Computed values

two-layer pseudowollastonite (CaSiO3) in C2/c, Cu substituting for Ca (site 2 of 2), 1 in 6 by r2SCAN (remark: doubtful: the result may have an error that comes from the set-up or the analysis) -> average distance from the impurity site to the 8 nearest atoms 2.546 Å
Ru₆NiCu₂Al₅ in P4mm, point defect Fe_Ru (site 3 of 6), dopant: Fe, 8.33% by r2SCAN (remark: doubtful: the cells may be in different spin or electronic states, so their differences needn't come from the stated change) -> average distance from the impurity site to the 8 nearest atoms 2.571 Å, relative variation of the volume per atom 0.151 %
tetragonal PbTiO₃, point defect Rh_Pb, 1 in every 8 substituted by r2SCAN (remark: doubtful: a label or description may not fit the structure that was computed) -> average distance from the impurity site to the 8 nearest atoms 2.440 Å
InSb-IV in Cmcm, point defect Ni_In (site 1 of 2), 1 in every 12 substituted by PBEsol (remark: doubtful: the cells may differ in a second way, such as a distortion that only some of them made, so their differences needn't come from the stated change) -> average distance from the impurity site to the 8 nearest atoms 2.876 Å, relative variation of the volume per atom -1.601 %
Zr₂CrZn in P4/mmm, point defect Fe_Cr, 1 in every 8 substituted by r2SCAN (remark: doubtful: the cells may be in different spin or electronic states, so their differences needn't come from the stated change) -> average distance from the impurity site to the 8 nearest atoms 2.830 Å
Ba2BiNbO6 in C2/c, Pb substituting for Ba (site 2 of 2), 1 in 8 by PBEsol (remark: doubtful: the result may have an error that comes from the set-up or the analysis) -> average distance from the impurity site to the 8 nearest atoms 2.821 Å
In in P6₃/m, point defect Pb_In (8-fold site), 1 in every 24 substituted by r2SCAN -> average distance from the impurity site to the 8 nearest atoms 3.263 Å
B2 YbZn in Pm-3m, Au substituting for Zn, 1 in 16 by r2SCAN (remark: doubtful) -> average distance from the impurity site to the 8 nearest atoms 3.056 Å, relative variation of the volume per atom 0.068 %
CaGe₂O₅ in P1̄, point defect Nb_Ca, dopant: Nb, 25% by r2SCAN (remark: doubtful: the result may have an error that comes from the set-up or the analysis) -> average distance from the impurity site to the 8 nearest atoms 2.398 Å
tetragonal scheelite BiVO₄, point defect Zn_Bi, dopant: Zn, 12.5% by r2SCAN (remark: doubtful: the cells may differ in a second way, such as a distortion that only some of them made, so their differences needn't come from the stated change) -> average distance from the impurity site to the 8 nearest atoms 2.462 Å
lakargiite (CaZrO₃), point defect Ta_Ca, 1 in every 8 substituted by r2SCAN (remark: doubtful: the result may have an error that comes from the set-up or the analysis) -> average distance from the impurity site to the 8 nearest atoms 2.428 Å
Na2NiGaF7 in Imma, Zn substituting for Na (site 1 of 2), 1 in 8 by r2SCAN (remark: not the ground state; doubtful: the result may have an error that comes from the set-up or the analysis) -> average distance from the impurity site to the 8 nearest atoms 2.413 Å
HfSiO₄ in I4₁/amd, point defect Ir_Hf, 1 in every 8 substituted by HSE06 (remark: doubtful: the result may have an error that comes from the set-up or the analysis) -> average distance from the impurity site to the 8 nearest atoms 2.223 Å